Simulation summary

## H solute atom in the Σ9 (114)/[1$\bar{1}$0] symmetric tilt GB of face-centred cubic Ir, one impurity atom per 1.25 nm²
r2SCAN results
remark: not checked against measurements; the parted cell's thin grains changed as it relaxed
E$_{seg}$^FS (interstitial site in bulk Ir → most stable site on either fracture surface, negative = bound): -1.76 eV

## B at the Ir(111)/TaN(0001) coincidence interface with Ta-terminated WC-type TaN, one solute per 1.02 nm² of interface, lattice-matched at 16:13 surface cells with a 13.9° twist, mismatch strain of 2.7% and 2.7% taken up by TaN
r2SCAN results
remark: not checked against measurements; an idealized interface, with no sites tried inside the TaN; the host has moments that may be an artifact; the conductor would break within itself first
bulk-to-free-surface segregation energy of an interstitial solute in iridium, onto the Ir fracture surface (negative ⇒ segregation favoured): -1.37 eV